Computed values

With r²SCAN, we obtain for LiBa₂BrO₆ (Fm-3m, No. 225) a density of 5.79 g/cm³, an E_hull (compound itself excluded from the hull) of 70 meV/atom and a crystal binding energy relative to isolated atoms of 3.97 eV/atom.